Calculated properties

According to GGA-PBEsol, the band of the Si-O stretch of OH bonded to Hf and Si (mixed with the bend of OH bonded to Si; motion of the slab's own bonds; 2 modes per cell) at the reacting site after the step O-HfCl3* + H2 → O-HfHCl2* + HCl (earlier: HfCl4 binds at O-H and loses Cl as HCl) on OH-terminated α-cristobalite SiO₂(101) with 4.9 single Si-OH groups per nm² (A_cell = 1.6 nm²) (remark: not checked against measurements; the product may have lower forms; less sure, as it couples to atoms that were held) has an infrared intensity per cell for polarization perpendicular to the surface of 10 km/mol.